Simulation summary

At the r²SCAN+rVV10 level, the reaction SbH3(g) → SbH2* + H* (dissociative adsorption) at two neighbouring top atoms (bare Si and bare Si) on otherwise H-passivated Si(111) surface (1.15 nm² supercell) shows a zero-point energy correction to the adsorption energy before reaction of 0.06 eV and a zero-point vibrational contribution to the energy of reaction, with the separated reactants as the zero of energy and the product as the final state of 0.08 eV. At the r²SCAN+rVV10 level, the ligand transfer O* + CCl4 → O-CCl3* + Cl*, which hands Cl to a top Hf atom (originally bonded to 6 O) on bare monoclinic HfO2(-111) (1.31 nm² cell) shows a zero-point correction to the adsorption energy before reaction of 0.03 eV. According to r²SCAN+rVV10, the reaction Al(CH3)3(g) → Al(CH3)2* + CH3* (dissociative adsorption; Al(CH3)2 goes to the C atom and CH3 to the Si atom) at an atom of a step's edge and a top atom bonded to it (bare Si and bare C) on otherwise hydrogen-covered (000-1) face of 4H-SiC with bilayer steps (2.62 nm² supercell) has a zero-point energy correction to the adsorption energy before reaction of 0.02 eV and a zero-point vibrational contribution to the energy of reaction, with the separated reactants as the zero of energy and the product as the final state of 0.07 eV. At the r²SCAN+rVV10 level, the etch step H(g) → H (on its neighbour Ge), with none of the surface's bonds parted (the first reaction of H• near the Ge-Ge back bond of (*Ge)3GeCl) on Ge(111), with one Cl on each top Ge atom (1.25 nm² cell) shows a zero-point correction to the adsorption energy before reaction of 0.03 eV and a difference in zero-point vibrational energy between the product and the separated reactants of 0.15 eV. At the r²SCAN+rVV10 level, the reaction O-H* + Hf(OiPr)4 → O-Hf(OiPr)3* + iPrOH (first ligand exchange) on hydroxylated α-cristobalite SiO₂(101) with 4.9 single silanols per nm² (1.63 nm² supercell) shows a zero-point energy correction to the adsorption energy before reaction of 0.01 eV and a ΔZPE of reaction (separated reactants → separated products) of 0.03 eV. At the r²SCAN+rVV10 level, the etch step (*Si)GeF3 + H(g) → *Si• + GeHF3(g) (H• breaking the last Ge-Si back bond, from the Ge side; once the site has reacted with 2 F2) on Si₀.₅Ge₀.₅(100)(2×1) with one F per dimer atom (site with one Ge atom initially bonded to three F (1.70, 1.74, 1.75 Å) and one Si (2.38 Å), 1.22 nm² surface cell) (remark: one random arrangement of the alloy) shows a zero-point correction to the adsorption energy before reaction of 0.02 eV and a ΔZPE of reaction (separated reactants → separated products) of 0.18 eV. At the r²SCAN+rVV10 level, the ligand transfer O* + SF4 → O-SF3* + F*, which hands F to a top Zr atom (originally bonded to 6 O) on unmodified (-111) face of monoclinic-phase ZrO₂ (1.33 nm² supercell) shows a zero-point correction to the adsorption energy before reaction of 0.02 eV and a difference in zero-point vibrational energy between the product and the separated reactants of 0.02 eV. At the r²SCAN+rVV10 level, the etch step *Zn + *OH + HF(g) → *Zn-F + H2O(g) (HF turning OH into H2O, with its F going to Zn; once the site has reacted with 1 HF) on bare amorphous InGaZnO4 (1.16 nm² cell) (remark: one patch of a glass that a learned potential made) shows a zero-point correction to the adsorption energy before reaction of 0.07 eV.